Simulation summary

r2SCAN with a full core hole predicts that an O atom (of a hydroxyl; neighbours Ga at 1.95 Å (which has 5 O), Ga at 2.03 Å (6 O), In at 2.32 Å (5 O); H at 0.994 Å; 0.99 Å from the defect) at interstitial H (charge +1; as a hydroxyl; nearest metals Ga at 2.5 Å, Ga at 2.6 Å, Ga at 2.6 Å, In at 2.8 Å and In at 2.9 Å) in amorphous In-Ga oxide (In:Ga = 2:1) (remark: such values missed their lab check; a learned potential made the glass) has an E_onset(with defect) − E_onset(without defect) for the same atom's O K-edge absorption of 1.93 eV and a change in oxygen K-edge X-ray absorption centroid energy from that of the same atom without the defect of 1.24 eV. r2SCAN with half a core hole predicts that an O atom (of a hydroxyl; neighbours Zn at 1.98 Å (which has 4 O), Zn at 2.05 Å (4 O), Zn at 2.08 Å (4 O); H at 0.997 Å; 1.0 Å from the defect) at interstitial H (charge +1; as a hydroxyl; nearest metals Zn at 2.4 Å, Zn at 2.4 Å, Zn at 2.5 Å, Ga at 2.6 Å and Zn at 2.6 Å) in amorphous oxide with a metal composition of In:Ga:Zn = 1:3:6 (remark: such values missed their lab check; a learned potential made the glass) has an E_onset(with defect) − E_onset(without defect) for the same atom's O K-edge absorption of 1.89 eV and a change in oxygen K-edge X-ray absorption centroid energy from that of the same atom without the defect of 1.82 eV. r2SCAN with a full core hole gives an O atom (neighbours Ga at 1.83 Å (which has 4 O), Ga at 1.85 Å (4 O), Zn at 1.97 Å (4 O); 3.06 Å from the defect) at an O vacancy (charge +2; the missing O was bonded to 3 Ga; nearest metals Ga at 2.7 Å, Ga at 2.7 Å, Ga at 3.3 Å, Zn at 3.3 Å and Ga at 3.3 Å) in amorphous ternary oxide containing gallium and zinc in a mole ratio of 2 to 1 (remark: such values missed their lab check; a learned potential made the glass) an E_onset(with defect) − E_onset(without defect) for the same atom's O K-edge absorption of -0.11 eV and a change in oxygen K-edge X-ray absorption centroid energy from that of the same atom without the defect of 0.02 eV.